DFT results

Formula; Case; Method; Result
gas-phase reaction CoCp2 + SiCl(OSiH3)3 → CoCpCl + Si(OSiH3)3(cyclo[CHCHCHCHCH]); "second reactant: a molecular model of a chloride; surface modeled: silica"; ωB97X-D3(BJ); "new Co–Cl bond length in the first product 2.13 Å; Mayer bond order of the new Co-Cl bond in the first product 1.04; q_Hirshfeld(Co) in product 1 0.32 e; newly formed Si–C bond distance in product 2 1.87 Å; MBO(Si–C) for the new bond in the second product 0.98; Hirshfeld charge q(Si) at the reaction site of product 2 0.56 e"
transition state for gas-phase ligand exchange between CoCl2 and Si2H6 to give CoHCl and SiH3SiH2Cl; on the quartet potential energy surface; ωB97X-D3(BJ); "r(Co–Cl) for the bond being broken 2.34 Å; Mayer bond order (MBO) of the Co–Cl bond being broken 0.50; r(Si–H) for the bond being broken 1.77 Å; Mayer bond order (MBO) of the Si–H bond being broken 0.44; Co-H distance (forming bond) 1.67 Å; Mayer bond order between the bond-forming Co and H atoms 0.48"